Calculated properties

formula & case & method & remark & lower bound on the base-10 logarithm of the uptake rate on Ru(10$\bar{1}$0) relative to SiOCH at 150 °C & upper limit of log10 of the uptake rate on Ru(10$\bar{1}$0) over that on SiOCH at 150 °C \\
\hline
clean Ru(10$\bar{1}$0) vs. SiOCH modelled as methylated a-SiO$_{2}$ with 2.8 Si-CH$_{3}$/nm² and 1.4 OH/nm² & initial uptake of bis(ethylcyclopentadienyl)ruthenium with no inhibitor, precursor at 10 Pa & transition-state theory on optB88-vdW//r2SCAN+rVV10 (no better than guessing on published processes) & r2SCAN+rVV10 missed its lab check on sticking probabilities; first steps on ideal surfaces, not a film's selectivity; one patch of a glass that a learned potential made; the limits are for a further step that takes 1 s or no time; the slab may have a lower form; this approach missed its lab check on selectivity; uptake on Ru(10-10) may be too high; uptake on SiOCH may be too high & 14.4 & 18.1 \\